We ran PBEsol on HSE06 geometries on the Os_Ga defect in ZnGaInO4 (P2/m) (Ga and Zn ordered in rows, charge +2, spin 1/2, about Cs symmetry, nucleus: Zn with 4 O at 1.92 to 2.05 Å, 3.26 Å from the atom with the most spin, mean of 2 alike) and found that its ⁶⁷Zn quadrupolar coupling constant CQ is 13.5 MHz and its net spin within the atom's Voronoi cell is 0.007 electrons.

We ran DFT-r2SCAN on wurtzite GaN with 50% Lu on the cation sublattice (zero pressure, one Ga24Lu24N48 SQS, single-domain state) (remark: not checked against measurements) and found that its piezoelectric stress coefficient e33 is 2.29 C/m2, its piezoelectric stress coefficient e31 is -0.57 C/m2, its piezoelectric stress coefficient e15 is -0.18 C/m2 and its substrate-clamped piezoelectric coefficient (e31,f) is -2.22 C/m2.

We ran DFT-HSE06 on a near-interface As dangling-bond trap with Al, Ga and In back bonds (one of each) for Al2O3 on As-terminated In0.5Ga0.5As(001) (1.0 Å into the In0.5Ga0.5As from interface 2, the lower As-terminated (001) face of In0.5Ga0.5As against Al2O3, total charge 0, reaction: As-H + H2O → As-OH + H2) (remark: one path at one site in one model; an end point may not be fully relaxed; the path dips below its start; not checked against measurements) and found that its IS energy vs. isolated neutral passivated site + H2O(g) is 0.04 eV.

We ran optB88-vdW//rev-vdW-DF2 on CHCHO* on Rh(111) (remark: the same calculation in rev-vdW-DF2 missed its lab check) and found that its E_form (ref. CH4(g), H2O(g), H2(g)) is 2.10 eV.

We ran ωB97M-V//ωB97X-D3(BJ) on gaseous Sc(MeCp)2 (name: bis(methylcyclopentadienyl)scandium) (remark: not checked against measurements) and found that its vertical ionization potential is 5.05 eV and its adiabatic IP is 4.99 eV.

When gaseous TiS (name: titanium monosulfide) is calculated with ωB97M-V//ωB97X-D3(BJ) (remark: not checked against measurements), the vertical ionization potential is 7.05 eV, the adiabatic IP is 7.02 eV and the E(neutral) − E(anion) with both at the neutral equilibrium geometry is 1.42 eV.

We ran optB88-vdW//r2SCAN+rVV10 on bis(ethylcyclopentadienyl)ruthenium adsorbed on a full inhibitor layer of acetic acid (bound by AcOH → C2H3O2* + ½ H2; 6.7 per nm²), less one molecule per cell, on bare Cu(111) (1.48 nm² cell) (remark: not checked against measurements) and found that its adsorption energy of the intact molecule, negative when bound is -0.88 eV.

We ran BEEF-vdW on rev-vdW-DF2 geometries on an ordered monolayer of the thiol C18H38S (R-SH → RS* + ½ H2, R = octadecyl) on unmodified iridium (111) (packing density 5.24 molecules/nm², 1 per supercell) (remark: not checked against measurements; a thicker slab probably binds a little more strongly) and found that its per-molecule reaction energy ΔEr (from the uncoated surface and gaseous reactant, ΔEr < 0 favorable) is -2.49 eV.

When a C atom (in C9H16HfN2; bonded to 2 H and N) of the adsorbed product of the step O-Hf(C5H5)(NMe2)2* + H → O-Hf(C5H5)(NMe2)(NMeCH2)* + H2 (earlier: HfCp(NMe2)3 binds at O-H and loses NMe2 as HNMe2) on α-cristobalite SiO2(101) with 4.9 single silanols per nm² (coverage 0.61 per nm²) is calculated with r2SCAN+rVV10 (remark: the product may have lower forms), the d_C-H is 1.08 angstrom, the d_C-N is 1.36 angstrom and the height above the topmost non-hydrogen atom of the adsorbate-free surface is 3.0 angstrom.

We ran r2SCAN+rVV10//rev-vdW-DF2 on AlHCl2* → AlCl2* + H* on W(110) (remark: this method puts whole depositions too far uphill; a pose with a barely broken bond is lower) and found that its energy change of the surface reaction, each species adsorbed on its own is 0.11 eV.

We ran HSE06 + transition-state theory with a kT/h prefactor on a regular O atom near the interface of amorphous Al2O3 on β-Ga2O3(-201) (3.4 Å into the amorphous Al2O3 from interface 2, total charge +1, reaction: O-H → H on another O, sought towards the channel's middle) (remark: one path at one site in one model; not checked against measurements) and found that its log10 of the zero-point-energy-corrected forward reaction frequency in Hz (s⁻¹) at 125 °C is 7.6 and its log10 of the zero-point-energy-corrected forward reaction frequency in Hz (s⁻¹) at 400 °C is 10.0.

We ran r2SCAN+rVV10 with PBEsol's Born charges and ε∞ on TiO2 in the anatase structure with Ti-site substitution of 1 Te per 8 f.u. (stress-free, space group Cm, the ideal anatase cell's axes a ≤ b, single domain at 0 K and fixed strain) (remark: this method missed its lab check; functionals disagree on whether it's polar; the cell is polar, so this may be a frozen ferroelectric's response) and found that its orientationally averaged static dielectric constant is 51.3, its εa(0) is 65.5, its static permittivity εb is 57.9 and its static εr along c is 30.4.

We ran ωB97M-V/SMD//B3LYP-D4 with no outer waters on the [Cu(H3SiO4)2(H2O)4] species in an aqueous medium (octahedral, doublet, ligand bound by 2 O, protonated at O ×6; ligand, in any protonation state: silicate) and found that its highest occupied orbital eigenvalue εH is -10.113 eV, its lowest unoccupied molecular orbital (LUMO) energy (state may be diffuse) is -0.111 eV, its continuum-model energy of solvation is -201.5 kJ/mol and its molecular electric dipole moment is 11.64 D.

When a Hf atom (in C9H24HfN3; bonded to 3 N, and to 2 N of the surface) of the adsorbed product of the step N-H* + Hf(NEtMe)4 → N-Hf(NEtMe)3* + HNEtMe on dimerized Si(100) (2×1) fully covered by NH2/H pairs, one per dimer, with the NH2 groups in line along one side of the row (coverage = 0.85/nm2) is calculated with r2SCAN on r2SCAN+rVV10 geometries (remark: the product may have lower forms; less sure, as electrons probably drifted into a level that the hole pulls down), the Bader charge on Hf in the core-hole state, including the charge of the hole is 2.38 e and the core-hole-induced increase in the adsorbate's Bader electron count (overestimates CT) is 0.32.

When the reaction MoH2Cp2* + H* → MoH2(Cp)* + CpH* on Si-terminated Mo3Si(110) is calculated with RPBE//rev-vdW-DF2 (remark: this method puts whole depositions too far uphill), the energy change of the surface reaction, each species adsorbed on its own is -1.51 eV.

When a free-standing (110) film of 2 cation layers cut from tetragonal (P42/nmc) HfO2 (indexed on a 3.6 × 3.6 × 5.2 Å cell, in-plane lattice relaxed, with areas as cut, bare, held to its symmetry) is calculated with r2SCAN+rVV10 (remark: not checked against measurements; the film left that phase as it relaxed, and what it became depends on the search), the slab energy in excess of the bulk crystal divided by the total area of both surfaces is 2.557 J m-2, the excess energy over the monoclinic bulk crystal (space group P21/c) is 2202.4 meV per cation and the absolute electrostatic potential energy difference between the vacuum regions on either side of the slab is 0.00 eV.